{"formula": "SrNbNO2", "sg": "#99", "xc": "DFT-LDA", "cell volume per atom [Å³ per atom]": 13}
{"formula": "Mg2AsH", "sg": "#166", "xc": "r2SCAN meta-GGA", "cell volume per atom [Å³ per atom]": 22}
{"formula": "CoPdNi2", "sg": "#160", "case": "ε_biax = -1.2% in the (0001) plane", "xc": "PET-OMat-S (machine-learned potential)", "cell volume per atom [Å³ per atom]": 12}
{"formula": "ordered Ca3Mg0.5Cd1.5In", "sg": "#107", "xc": "HSE06 hybrid DFT", "cell volume per atom [Å³ per atom]": 29}
{"formula": "ScZrTaO6", "sg": "#102", "case": "ε_biax = +2.4% in the (001) plane", "xc": "r²SCAN+rVV10", "cell volume per atom [Å³ per atom]": 13}
{"formula": "NaLuO2", "sg": "#194", "case": "uniaxial strain ε = -2% along [1-100]", "xc": "DFT (PBEsol)", "cell volume per atom [Å³ per atom]": 13}
{"formula": "RhPdZnAl", "sg": "P4mm", "xc": "DFT-LDA", "cell volume per atom [Å³ per atom]": 13}
{"formula": "SrTaF7", "sg": "#11", "xc": "SevenNet-0+D3(BJ) (machine-learned potential)", "cell volume per atom [Å³ per atom]": 13}